Simulation summary

r2SCAN run on orthorhombic SrY4S6 (Cmcm, No. 63) finished: reflectivity at 450 nm = 13 %, reflectivity at 550 nm = 14 %, reflectivity at 633 nm = 20 %, reflectivity at 650 nm = 20 %
r2SCAN run on rhombohedral Sr4MgIn2 (R-3m, No. 166) finished: reflectivity at 450 nm = 58 %, reflectivity at 550 nm = 52 %, reflectivity at 633 nm = 47 %, reflectivity at 650 nm = 47 %
r2SCAN run on monoclinic Ag2Ga5Al4 (C2/m, No. 12) finished: reflectivity at 450 nm = 87 %, reflectivity at 550 nm = 87 %, reflectivity at 633 nm = 87 %, reflectivity at 650 nm = 87 %
r2SCAN run on orthorhombic Sc2ZrIr3 (Cmmm, No. 65) finished: reflectivity at 450 nm = 39 %, reflectivity at 550 nm = 44 %, reflectivity at 633 nm = 57 %, reflectivity at 650 nm = 59 %